DFT results

With r2SCAN, we obtain for Sc$_{2}$InP (R$\bar{3}$m) a 3d-projected local density of states at the Fermi level per eV per scandium atom of 0.68, a 5s-projected local density of states at the Fermi level per eV per indium atom of 0.029, a 5p-projected local density of states at the Fermi level per eV per indium atom of 0.43 and a 3p-projected local density of states at the Fermi level per eV per phosphorus atom of 0.044.

With r2SCAN, we obtain for Sr$_{6}$PtAg$_{5}$ (Cmmm) an unscreened Drude ħω_p of 4.84 eV, a smallest principal value of unscreened ħω_p of 4.71 eV, an energy of the lowest plasmon mode of 7.53 eV, a plasmonic figure of merit −ε′/ε″ at 633 nm of 0.02, a solar absorptivity of the opaque material of 41 % and a visible light transmission (VLT) through a 10 nm film of 38 %.

With r2SCAN, we obtain for Pd$_{3}$Pt$_{4}$Sb (I4/mmm) a calculated E$_{g}$ (with SOC) of 0.00 eV.

With r2SCAN shifted to the HSE06 gap, we obtain for Cs$_{3}$RbZn$_{2}$Ge$_{2}$ (Pm) a refractive index in the long-wavelength limit of 3.00, an ion-clamped dielectric constant of 9.02, a refractive index n (λ = 589 nm) of 3.80, a birefringence in the long-wavelength limit of 0.599, a Δn at 589 nm of 1.101 and a direct absorption onset at α = 1 μm⁻¹ of 0.97 eV.

With r2SCAN+U, we obtain for RbNa2MoF6 (Pnnm) an enthalpy of formation of -2.94 eV per atom.

Calculations on TiTaMo2 (Fm-3m) with r2SCAN yield an unscreened Drude ħω_p of 7.84 eV, an energy of the lowest plasmon mode of 10.98 eV, a plasmonic figure of merit −ε′/ε″ at 633 nm of 0.11, a solar absorptivity of the opaque material of 33 %, a visible light transmission (VLT) through a 10 nm film of 25 % and a mean interband ε″ (800–2500 nm) of 31.

With r2SCAN+rVV10, we obtain for La$_{4}$C$_{2}$Se (R$\bar{3}$m) a plasma frequency of 2.60 eV, an rms band velocity at the Fermi level of 3.58 ×10⁵ m/s, a resistivity–mean free path product (ρλ) of 27.5 ×10⁻¹⁶ Ω m², a ħω_p,min of 1.52 eV, a maximum plasma frequency of 3.00 eV and a best-axis ρλ of 21.2 ×10⁻¹⁶ Ω m².

With r2SCAN+rVV10, we obtain for KNbOBr$_{2}$Cl$_{2}$ (C2) a V$_{zz}$ at the K nucleus of -0.39 ×10²¹ V/m², a K quadrupolar asymmetry parameter η$_{Q}$ of 0.95, an unsigned quadrupole coupling constant (QCC) of K of 0.568 MHz, a highest pure quadrupole resonance frequency of potassium of 0.324 MHz, a V$_{zz}$ at the Nb nucleus of -13.2 ×10²¹ V/m² and a Nb quadrupolar asymmetry parameter η$_{Q}$ of 0.17.

Calculations on Ti$_{4}$NbN (C2/c) with r2SCAN yield an average atomic basin volume of titanium from Bader analysis of 13.5 Å3, an average atomic basin volume of niobium from Bader analysis of 26.3 Å3 and an average atomic basin volume of nitrogen from Bader analysis of 11.2 Å3.

Calculations on AgRhO$_{3}$ (Pmma) with HSE06 yield a largest unsigned sphere-projected magnetic moment among rhodium sites of 0.51 μB, a largest unsigned sphere-projected magnetic moment among oxygen sites of 0.37 μB and a largest unsigned sphere-projected magnetic moment among silver sites of 0.26 μB.

With r2SCAN, we obtain for Co$_{2}$NiGe (I4/mmm) a reflectance at 450 nm of 57 %, a reflectance at 550 nm of 58 %, a reflectance at 633 nm of 60 % and a reflectance at 650 nm of 59 %.

Calculations on NaBa$_{2}$Fe$_{2}$N$_{3}$ (C2/c) with r2SCAN yield an occupation n_5p per Ba atom of 5.9, a DOS-weighted average of E − E$_{VBM}$ over occupied Ba 5p states of -13.40 eV, an occupation n_3d per Fe atom of 6.4, a DOS-weighted average of E − E$_{VBM}$ over occupied Fe 3d states of -3.06 eV, an occupation n_2p per N atom of 4.5 and a DOS-weighted average of E − E$_{VBM}$ over occupied N 2p states of -3.35 eV.

Calculations on Ti$_{8}$GaGe$_{2}$ (C2/m) with r2SCAN yield a V$_{zz}$ at the Ga nucleus of -3.95 ×10²¹ V/m², a Ga quadrupolar asymmetry parameter η$_{Q}$ of 0.48, an unsigned quadrupole coupling constant (QCC) of Ga of 16.3 MHz, a highest pure quadrupole resonance frequency of gallium of 8.48 MHz, a V$_{zz}$ at the Ge nucleus of 4.24 ×10²¹ V/m² and a Ge quadrupolar asymmetry parameter η$_{Q}$ of 0.40.

Calculations on Zn2NF (I-42d) with r2SCAN yield a conduction-band effective mass of 0.23 mₑ.

With r2SCAN, we obtain for Zr$_{3}$RhIrIn$_{3}$ (P$\bar{6}$) a reflectance at 450 nm of 51 %, a reflectance at 550 nm of 57 %, a reflectance at 633 nm of 57 % and a reflectance at 650 nm of 58 %.

With r2SCAN+rVV10, we obtain for C$_{12}$H$_{14}$N$_{4}$NiO$_{6}$ (P$\bar{1}$) an effective density of states in the valence band at 300 K of 6.4e+20 cm^-3, an energy offset ΔE to the next same-spin valence band of 0.26 eV and an E$_{VBM}$ − E$_{VBM}$(opposite spin) of 0.39 eV.